compound	space group	system	measured	theory	result
6H-SiC	P63mc	-2.4% biaxial strain in the (11-20) plane	unstrained SiC (3C, F-43m): smallest direct gap = 6.0 eV (298 K)	r2SCAN+D4	calculated Eg (direct) 3.514 eV
NbVP2	Imm2	-	-	PBE	average volume per atom 14.7 A^3/atom
NbTaHfN3	Imm2	-	-	PBEsol	ΔEf -1.45 eV atom⁻¹
CrFeB2	I41md	+2% uniaxial strain along [110]	-	PBE	DOS near EF (about ±0.2 eV) 0.557 states/eV per atom; spin polarization near the Fermi level -17.87 %; highest spin moment of any atom 1.584 μB; strain energy per atom 4.911 meV atom⁻¹; uniaxial stress (tension positive) 9.435 GPa